DFT results

Task: estimate the LC-ωPBE-D3(BJ)/SMD//B3LYP-D4 result for the conversion of Si(OH)(NH2)2(N(SiH3)2) and H2O into Si(OH)2(NH2)2 and SiH3(NHSiH3) in water (solutes in molecular (undissociated) form, 1 M in pure water, implicit solvation only) (remark: checked against only a few measurements).
Answer: free-energy change ΔG from reactants to products at 25 °C -33.7 kJ/mol

Q: What does PBE0-D3(BJ)/SMD//B3LYP-D4 give for the aqueous reaction CH3C(O)OOH + GeF(GeH3)3 → CH3COOH + GeF(GeH3)2(OGeH3) (undissociated molecules at 1 mol/L in pure water, no explicit solvent) (remark: checked against only a few measurements)?
A: The free-energy change ΔG from reactants to products at 25 °C is -350.1 kJ/mol.